Computed values

formula	case	method	remark	weakest principal silicon-29 hyperfine coupling [MHz]	intermediate-magnitude principal value of the ²⁹Si hyperfine tensor [MHz]	²⁹Si A-tensor eigenvalue of greatest magnitude [MHz]
4H-SiC	carbon–magnesium complex (C_Si–Mg_Si), 4H polytype, charge -1, spin 1/2, on the quasi-cubic site of Si and the quasi-cubic site of Si, about C1 symmetry, nucleus: Si with 4 C at 1.87 to 1.92 Å, 4.29 Å from the atom with the most spin	HSE06	the isotropic part lacks core polarization	-1.69	-2.09	-11.9
diamond cubic Si	sulfur–sulfur complex (S_Si–S_Si), charge +1, spin 1/2, about D3d symmetry, nucleus: Si with 4 Si at 2.35 to 2.37 Å, 2.36 Å from the atom with the most spin, mean of 12 alike	HSE06	probably depends on the cell's size; sensitive to the k-mesh; the isotropic part lacks core polarization	2.61	3.38	3.83